Simulation summary

- SrTiO3 (amorphous), reaction Sr-O + H2O → Sr-OH + H-O of one molecule with one Sr-O bond, at one 2.76 Å bond picked for a low transition state, with the attacked Sr bonded to 7 O, and the leaving O to 2 Ti and 2 Sr at angles of 93°, 95° and 135° to the bond, before the molecule comes: r²SCAN+rVV10 (remark: a learned potential made the glass) net charge on the attacked Sr by Bader partitioning 1.65 e, Bader charge of the leaving oxygen -1.33 e